learned potential, on a structure that it relaxed and DFT didn't run on tetragonal V4SiSb2(110) surface (space group I4/mcm, tetragonal), slab: large finished: adsorption energy of O by a learned potential, on a structure that it relaxed and DFT didn't = -1.55 eV
learned potential, on a structure that it relaxed and DFT didn't run on rhombohedral Sn4SbTe2(0001) surface (space group R-3m, rhombohedral) finished: adsorption energy of O by a learned potential, on a structure that it relaxed and DFT didn't = 1.75 eV, adsorption energy of H2O by a learned potential, on a structure that it relaxed and DFT didn't = -0.14 eV, adsorption energy of O less that of H2O by a learned potential, on a structure that it relaxed and DFT didn't = 1.89 eV
learned potential, on a structure that it relaxed and DFT didn't run on monoclinic TaAgAl(010) surface (space group P2/m, monoclinic) finished: adsorption energy of O by a learned potential, on a structure that it relaxed and DFT didn't = -2.56 eV
learned potential, on a structure that it relaxed and DFT didn't run on monoclinic Pt8AlSnGe6(011) surface (space group Pm, monoclinic), slab: large finished: adsorption energy of O by a learned potential, on a structure that it relaxed and DFT didn't = 0.48 eV
learned potential, on a structure that it relaxed and DFT didn't run on triclinic RuGa2Sb6(11-1) surface (space group P-1, triclinic) finished: adsorption energy of O by a learned potential, on a structure that it relaxed and DFT didn't = 0.59 eV, adsorption energy of S by a learned potential, on a structure that it relaxed and DFT didn't = -0.33 eV, adsorption energy of O less that of S by a learned potential, on a structure that it relaxed and DFT didn't = 0.92 eV
learned potential, on a structure that it relaxed and DFT didn't run on hexagonal W4Si8N16F(0001) surface (space group P-6m2, hexagonal) finished: adsorption energy of O by a learned potential, on a structure that it relaxed and DFT didn't = 3.16 eV
learned potential, on a structure that it relaxed and DFT didn't run on orthorhombic Pt2GaSb(001) surface (space group Pmmn, orthorhombic) finished: adsorption energy of O by a learned potential, on a structure that it relaxed and DFT didn't = 1.89 eV, adsorption energy of OH by a learned potential, on a structure that it relaxed and DFT didn't = 0.31 eV, adsorption energy of O less that of OH by a learned potential, on a structure that it relaxed and DFT didn't = 1.58 eV
learned potential, on a structure that it relaxed and DFT didn't run on trigonal Pd2ZrTe4(0001) surface (space group P3m1, trigonal) finished: adsorption energy of O by a learned potential, on a structure that it relaxed and DFT didn't = 0.27 eV, adsorption energy of OH by a learned potential, on a structure that it relaxed and DFT didn't = 0.53 eV, adsorption energy of O less that of OH by a learned potential, on a structure that it relaxed and DFT didn't = -0.26 eV
learned potential, on a structure that it relaxed and DFT didn't run on tetragonal Ir3Pt5P3(001) surface (space group I4_1md, tetragonal) finished: adsorption energy of O by a learned potential, on a structure that it relaxed and DFT didn't = 0.42 eV
learned potential, on a structure that it relaxed and DFT didn't run on rhombohedral Pt3Ag(10-116) surface (space group R-3m, rhombohedral) finished: adsorption energy of O by a learned potential, on a structure that it relaxed and DFT didn't = 1.38 eV, adsorption energy of CO by a learned potential, on a structure that it relaxed and DFT didn't = -1.72 eV, adsorption energy of O less that of CO by a learned potential, on a structure that it relaxed and DFT didn't = 3.10 eV
learned potential, on a structure that it relaxed and DFT didn't run on orthorhombic Mn9Pt2B8(010) surface (space group Immm, orthorhombic) finished: adsorption energy of O by a learned potential, on a structure that it relaxed and DFT didn't = -0.61 eV, adsorption energy of OH by a learned potential, on a structure that it relaxed and DFT didn't = -0.49 eV, adsorption energy of O less that of OH by a learned potential, on a structure that it relaxed and DFT didn't = -0.11 eV
learned potential, on a structure that it relaxed and DFT didn't run on tetragonal Sc2BiAs(001) surface (space group P4/nmm, tetragonal), slab: large finished: adsorption energy of O by a learned potential, on a structure that it relaxed and DFT didn't = -0.04 eV